When the etch step Cl2(g) → 2 Cl (each on 1 Si) (Cl2 breaking its Cl-Cl bond) on clean silicon (100) surface with buckled Si-Si dimers and p(2×2) periodicity (1.18 nm² slab cell) is calculated with HSE06-D3(BJ)//r²SCAN+rVV10 (remark: not checked against measurements), the reaction energy relative to the separated reactants is -5.26 eV and the reaction energy from the separated reactants to the product, at the best site found is -5.40 eV. We ran hybrid DFT (HSE06) on interstitial Li in diamond-cubic Ge (Fd-3m) (in its lowest form at each charge) and found that its charge-state +1 relaxation volume, Fermi level pinned to the valence band edge is 8.4 Å3, its relaxation volume (charge state +1, electron reservoir at the CBM) is 16.5 Å3, its formation energy shift per percent of tensile biaxial (001) strain, q = +1, at E_F = E_V is -49 meV/% and its strain sensitivity of the charged-state formation energy at the VBM, q = +1, uniaxial tensile stress along [110], signed per unit tensile strain is -24 meV/%. We ran DFT (r2SCAN) on an In atom (bonded to 5 O; 2.61 Å from the defect) at an O vacancy (charge +2; the missing O was bonded to 3 In; nearest metals In at 2.2 Å, In at 2.4 Å, In at 2.6 Å, In at 3.2 Å and In at 3.6 Å) in amorphous In2O3 (remark: not checked against measurements; a learned potential made the glass; without the cell's charged background, about 0.2 eV higher per unit of positive charge; with the core hole its sign may differ) and found that its In 1s binding energy shift in the initial-state approximation, relative to the In mean in the pristine film is 0.10 eV and its initial-state In 1s core-level shift (CLS) from the same atom's binding energy in the pristine structure is 0.44 eV. When Co on the Sn site in romarchite (OSn) is calculated with DD-RSH-CAM (remark: this method missed its lab check), the only thermodynamically stable charge state is 0.00 e. When an intermediate in the gas-phase ligand metathesis CuCl + Al(C2H5)3 → Cu(C2H5) + Al(C2H5)2Cl (singlet, both breaking and forming bonds present) is calculated with r²SCAN-D4//ωB97X-D3(BJ) (remark: not checked against measurements), the enthalpy change from the free reactants at 298 K is -180.0 kJ/mol. When the gas-phase dissociative ionization e⁻ + TeH(OEt) → TeH⁺ + OEt + 2 e⁻ is calculated with PBE0-D3(BJ)//ωB97X-D3(BJ) (remark: not checked against measurements; a structure keeps a stray imaginary mode), the E_th (thermochemical, 0 K) is 10.92 eV. When a Si vacancy near the interface of HfO2/SiO2 on Si0.75Ge0.25(001) strained to Si (7.3 Å into the Si0.75Ge0.25 from interface 1, the upper (001) face of Si0.75Ge0.25 against SiO2, at a site bonded to 2 Ge + 2 Si, Fermi level at the VBM of Si0.75Ge0.25, against Si) is calculated with hybrid DFT (HSE06) (remark: one site in one model; not checked against measurements), the E_f (q = +2) is 3.83 eV. When an O atom (bonded to 3 In and 1 Zn; 2.99 Å from the defect) at an O vacancy holding one H (charge -1; as H on metal; the missing O was bonded to 2 In, 1 Ga and 1 Zn; nearest metals Ga at 1.8 Å, Zn at 1.9 Å, In at 2.3 Å, In at 3.5 Å and In at 3.6 Å) in amorphous InGaZnO4 (cooled at 270 K/ps) is calculated with DFT (r2SCAN) (remark: not checked against measurements; a learned potential made the glass; metals trap two of the electrons, and in HSE06 such forms are almost never as stable as charge +1; includes a lasting rearrangement of the glass; without the cell's charged background, about 0.2 eV higher per unit of positive charge; with the core hole its sign may differ), the O 1s binding energy shift in the initial-state approximation, relative to the O mean in the pristine film is -0.27 eV and the initial-state O 1s core-level shift (CLS) from the same atom's binding energy in the pristine structure is 0.12 eV. When Gd on the Sn site in tetragonal rutile O2Sn is calculated with DD-RSH-CAM (remark: a lower state may be missing; a further charge may be stable; this method missed its lab check), the lowest charge state that is stable is -1 e. We ran hybrid DFT (HSE06) on free-standing 1T-ZrS2 monolayer with an Zr interstitial inside the layer (remark: depends on the cell's size; the same atoms are lower as another defect; not checked against measurements) and found that its binding energy of the free neutral atom to the sheet (positive if bound) is 4.81 eV. We ran ωB97X-D3(BJ) on gaseous TaCl4(O2CH) (name: tetrachloro(formato)tantalum) and found that its charge on the Ta atom from Hirshfeld population analysis (HPA) is 0.65 e, its lowest Hirshfeld (stockholder) charge at any one chlorine centre is -0.15 e, its most positive Hirshfeld charge on a single Cl atom is -0.10 e and its Hirshfeld charge on the formato ligand is -0.15 e. When TiSi2 (Cmcm) (0.2 at.% excess Ti) is calculated with r²SCAN + dilute-defect thermodynamics (remark: this method missed its lab check on diffusion in compounds), the effective diffusion activation energy, Si vacancy mechanism, c direction, 300 °C, including vacancy formation and migration is 0.34 eV and the c-axis effective activation energy for diffusion mediated by Si interstitials at 300 °C, E_f + E_m is 6.11 eV. We ran PBE0-D3(BJ)//ωB97X-D3(BJ) on the gas-phase DEA reaction BHFCl + e⁻ → BFCl⁻ + H (remark: not checked against measurements) and found that its E_th (thermochemical, 0 K) is 3.16 eV. We ran r²SCAN+rVV10 on Ru(0001)-supported Rh6 cluster (most stable of the structures adsorbed flat) (remark: the program warned about an electronic state) and found that its smallest Rh-Rh separation within the cluster is 2.63 Å, its shortest distance to a surface Ru atom is 2.51 Å, its net Bader charge of the cluster is -0.82 e, its cluster net spin magnetic moment from Hirshfeld analysis is 2.4 Bohr magnetons and its cluster adhesion energy referenced to the unrelaxed gas-phase cluster in its supported shape (positive means bound) is 19.15 eV. When wurtzite-type GaN with zinc substituted on 16.7% and niobium on 8.33% of the cation sites (stress-free, one Ga36Zn8Nb4N48 SQS, homogeneous ferroelectric reversal along the path through the layered-hexagonal nonpolar reference) is calculated with DFT-PBEsol (remark: the same calculation in r2SCAN+rVV10 missed its lab check; real films switch at far lower fields), the homogeneous-switching coercive field from the path's steepest slope, forward is 31.2 MV/cm and the intrinsic E_c from the steepest slope of the path (backward) is 30.2 MV/cm. When one Ti atom on suspended single-layer 1T-TiS2 with a closest-spaced pair of V_S, one per face (transition-state structure for through-plane migration across the sheet) is calculated with r²SCAN+rVV10, the atom-to-midplane distance of the sheet is 1.30 Å, the atoms-in-molecules (AIM) charge on Ti is 1.44 e, the Hirshfeld spin population of Ti, N↑ − N↓ is 0.81 Bohr magnetons, the total magnetic moment is 4 Bohr magnetons, the shortest Ti–S distance d_min is 2.33 Å and the shortest Ti–Ti interatomic distance is 2.62 Å. When the reaction [C2H2N3]* + HfCp(NMe2)3 → NMe2* + [C2H2N3]Hf(C5H5)(NMe2)2* (HfCp(NMe2)3 = (cyclopentadienyl)tris(dimethylamido)hafnium) at a full inhibitor layer of 1,2,4-triazole (bound by triazole → C2H2N3* + ½ H2; 5.4 per nm²) on clean (111) surface of copper (surface cell area 1.48 nm², p = 10 Pa) is calculated with transition-state theory on r²SCAN+rVV10 (remark: not checked against measurements; a structure isn't fully relaxed; from a constrained structure, not a true saddle; with estimated vibrations), the log10 of the frequency factor for reaction of the adsorbed molecule in s⁻¹ at 250 °C is 13.1 and the log10 k_fwd (k_fwd in s⁻¹, adsorbed reactant) at 250 °C is -18.0. When wurtzite-type GaN with strontium substituted on 4.17% and hafnium on 4.17% of the cation sites (cell and ions relaxed to zero stress, one Ga44Sr2Hf2N48 SQS cell, single ferroelectric domain) is calculated with hybrid DFT (HSE06) (remark: not checked against measurements), the e33 is 0.95 C/m2, the e31 is -0.42 C/m2, the e15 is -0.30 C/m2 and the clamped-film piezoelectric coefficient e31,f is -0.71 C/m2. We ran PBE0-D3(BJ) on the gas-phase reaction Zn(OEt)2 + H2O → Zn(OH)(OEt) + EtOH (remark: not checked against measurements; the saddle lies below the separated products; the reactants first form a complex; the barrier from the reactants' complex may be much higher) and found that its ΔH‡ (298 K), one step, relative to separated reactants is -27.7 kJ/mol and its S(TS) − ΣS(separated reactants) at 298 K and 1 bar, one step is -155 J/(mol K). We ran LAK on r²SCAN geometries on an In atom (bonded to 5 O; 3.06 Å from the defect) at interstitial H (charge +1; as a hydroxyl; nearest metals Ga at 2.4 Å, In at 2.6 Å, In at 2.9 Å, In at 3.1 Å and In at 3.3 Å) in amorphous indium gallium zinc oxide with an atomic ratio of In:Ga:Zn = 10:1:1 (remark: such values missed their lab check, which had only other elements; a learned potential made the glass; includes a lasting rearrangement of the glass) and found that its ¹¹⁵In nuclear quadrupole coupling constant (C_Q) is -199 MHz. When the dissociation of adsorbed CHCHCHCHC into adsorbed CCHCHCHC and H on Ni/Si-terminated NiSi(010) (b < a < c setting) is calculated with harmonic transition-state theory on r²SCAN+rVV10//rev-vdW-DF2 (remark: the same calculation in rev-vdW-DF2 missed its lab check on barriers; the surface itself rearranges), the log10(k_f/s⁻¹) at 200 °C is 0.1, the log10(k_f/s⁻¹) at 300 °C is 2.5, the log10(k_f/s⁻¹) at 400 °C is 4.2 and the log10 k_b (s⁻¹ per site, unit coverages) at 300 °C is 8.2. We ran DFT (r2SCAN) on AuCu3-type Tl3Y (r2SCAN-relaxed structure) and found that its ρ₀λ product (constant mean free path approximation) is 11.7 ×10⁻¹⁶ Ω m². When a Ru atom (in C10H9Ru; bonded to 10 C, and to Pt of the surface) of the adsorbed product of the step RuCp2 → C10H9Ru* + H* (RuCp2 dissociates at a C-H bond of a ring) on pristine platinum (111) substrate (θ = 0.94 nm⁻²) is calculated with r²SCAN ΔSCF on r²SCAN+rVV10 geometries (remark: not checked against measurements; the program warned about the relaxation's electronic state; the product may have lower forms; less sure for a transition metal in a compound), the core-level Ru 3d5/2 binding-energy shift (relative to Ru bonded to 10 C in gaseous RuCp2, after adding the adsorbate-free surface's work function) is 0.42 eV, the initial-state part of the Ru 3d5/2 shift (relative to Ru bonded to 10 C in gaseous RuCp2, after adding the adsorbate-free surface's work function) is 3.10 eV and the final-state (screening) part of the Ru 3d5/2 shift (relative to Ru bonded to 10 C in gaseous RuCp2, after adding the adsorbate-free surface's work function) is -2.68 eV. We ran HSE06 on r²SCAN+rVV10 geometries on Be-doped rock-salt MgO (6 Be replacing Mg in 16 formula units) (minimum-energy configuration among those examined, symmetry P1, at zero applied stress) (remark: not checked against measurements; the rock-salt cell is probably only metastable; the rock-salt cell is far from its ideal form) and found that its computed band gap is 5.61 eV.